Simulation summary

## Ti2Ni2GeSi3 [Pm]
PBE results
shortest Ni–X distance (X in the first shell): 2.295 Å
maximum first-shell bond length around nickel: 2.493 Å

## Fe3NiP4 [Pm]
PBEsol results
shortest Ni–X distance (X in the first shell): 2.213 Å
maximum first-shell bond length around nickel: 2.746 Å

## monoclinic Mg₄Ni₃ intermetallic [#12]
PBEsol results
shortest Ni–X distance (X in the first shell): 2.313 Å
maximum first-shell bond length around nickel: 2.710 Å

## PtCo2NiB4 [Pm]
r2SCAN results
shortest Ni–X distance (X in the first shell): 2.091 Å
maximum first-shell bond length around nickel: 2.216 Å

## monoclinic NiAu intermetallic [#12]
PBEsol results
shortest Ni–X distance (X in the first shell): 2.451 Å
maximum first-shell bond length around nickel: 2.766 Å

## monoclinic platinum nickel silicide (PtNiSi₂) [#6]
r2SCAN results
shortest Ni–X distance (X in the first shell): 2.279 Å
maximum first-shell bond length around nickel: 2.836 Å

## monoclinic Pt₂Ni₃Cu₅ intermetallic [#12]
PBE results
shortest Ni–X distance (X in the first shell): 2.559 Å
maximum first-shell bond length around nickel: 2.620 Å

## PtNi3Si4 [Pm]
PBEsol results
shortest Ni–X distance (X in the first shell): 2.241 Å
maximum first-shell bond length around nickel: 2.756 Å